Simulation summary

Compound; System; Functional; Zero-point correction to the activation barrier [eV]
otherwise adsorbate-free Si(001)-(2×1); "reaction C(CH3)3* → H* + CH2C(CH3)2(g) (β-hydride elimination; the group's β H atom goes to a surface Si atom that is two bonds from its site) at the two atoms of one dimer (Si-C(CH3)3 and Si-H), 2.36 nm² cell"; r2SCAN+rVV10; -0.18